Computed values

Q: What does r2SCAN meta-GGA give for an O atom (bonded to 1 In, 2 Ga and 1 Zn; 3.43 Å from the defect) at an O vacancy holding two H (charge 0; as two H on metals; the missing O was bonded to 3 Zn; nearest metals Zn at 1.6 Å, Zn at 2.1 Å, Zn at 2.3 Å, Zn at 3.1 Å and In at 3.7 Å) in amorphous InGaZnO$_{4}$ cooled from the melt at 270 K/ps (remark: such values missed their lab check; a learned potential made the glass)?
A: The C_Q (e²qQ/h) of ¹⁷O is -4.21 MHz and the EFG asymmetry parameter η is 0.64.